{"compound": "SrBiCuOSe2", "space_group": "P21/m", "method": "HSE06", "computed energy gap [eV]": 1.90}
{"compound": "orthorhombic vanadium monosulfide", "space_group": "Cmcm, orthorhombic", "method": "r2SCAN", "⟨V_Bader⟩(V) [Å³]": 10.5, "⟨V_Bader⟩(S) [Å³]": 20.8}
{"compound": "triclinic FeH10P4O16", "space_group": "P-1, triclinic", "method": "r2SCAN+U+rVV10 shifted to the HSE06 gap", "static index of refraction (electronic only)": 1.58, "high-frequency relative permittivity": 2.49, "refractive index at 589 nm": 1.59, "long-wavelength birefringence": 0.061, "birefringence Δn at 589 nm": 0.062, "Abbe number": 77}
{"compound": "BaCaCrF7", "space_group": "P21/c", "method": "r2SCAN+U", "conduction-band effective mass [m_0]": 11.00}
{"compound": "Hf3CP", "space_group": "Cmcm", "method": "r2SCAN", "unscreened free-electron (Drude) plasma energy [eV]": 3.36, "lowest principal unscreened plasma frequency [eV]": 2.83, "energy of the lowest plasmon mode [eV]": 19.98, "opaque-surface solar absorptance α_sol [%]": 47, "T_lum (film thickness 10 nm) [%]": 28, "bandwidth of hyperbolic dispersion [eV]": 0.00}
{"compound": "monoclinic Bi2Y6Sb3Te", "space_group": "C2/m, monoclinic", "method": "r2SCAN+rVV10", "bandwidth of hyperbolic dispersion [eV]": 0.00, "mean ε2 over 800–2500 nm (interband only, no Drude term)": 4.2}
{"compound": "Cu3ZnMn4O12", "space_group": "Im-3", "method": "r2SCAN+U", "volume [Å^3/atom]": 9.2}
{"compound": "hexagonal intermetallic LaZnIn", "space_group": "P63/mmc, hexagonal", "method": "r2SCAN", "heat of formation [eV atom⁻¹]": -0.50}
{"compound": "monoclinic rubidium neodymium tetraphosphate", "space_group": "P21/c, monoclinic", "method": "r2SCAN", "remark": "4f levels left out", "E_hull [meV atom⁻¹]": 0.0, "density [g/cm³]": 3.58}
{"compound": "monoclinic AgSn5Te6 (silver tin telluride)", "space_group": "C2/m, monoclinic", "method": "r2SCAN+rVV10", "DOS-weighted average of E − EF over occupied Te 5s states [eV]": -11.36, "number of electrons in occupied 5p states per Te atom": 4.3, "DOS-weighted average of E − EF over occupied Te 5p states [eV]": -2.89}
{"compound": "orthorhombic Pd4AlSi (palladium aluminum silicide)", "space_group": "Pnma, orthorhombic", "method": "r2SCAN", "PDOS(EF) of palladium 4d orbitals per eV per atom of Pd": 0.17, "PDOS(EF) of aluminum 3p orbitals per eV per atom of Al": 0.33, "PDOS(EF) of silicon 3p orbitals per eV per atom of Si": 0.33}
{"compound": "tetragonal Ca2FePt3Si4 (calcium iron platinum silicide)", "space_group": "P-4m2, tetragonal", "method": "r2SCAN", "plasma energy ħω_p [eV]": 2.27, "vF,rms [×10⁵ m/s]": 3.00, "resistivity–mean free path product (ρλ) [×10⁻¹⁶ Ω m²]": 31.5, "lowest Drude plasma frequency [eV]": 1.38, "maximum plasma frequency [eV]": 2.61, "ρλ along the most favorable axis [×10⁻¹⁶ Ω m²]": 24.7}